a-InGaZnO4, O atom (bonded to 1 In and 3 Zn; 3.08 Å from the defect) at interstitial H (charge +1; as a hydroxyl; nearest metals Ga at 2.5 Å, In at 2.6 Å, In at 2.7 Å, In at 2.9 Å and Ga at 2.9 Å) / LAK on r2SCAN geometries (remark: such values missed their lab check; a learned potential made the glass; includes a lasting rearrangement of the glass) / ¹⁷O quadrupole coupling constant (C_Q): -0.96 MHz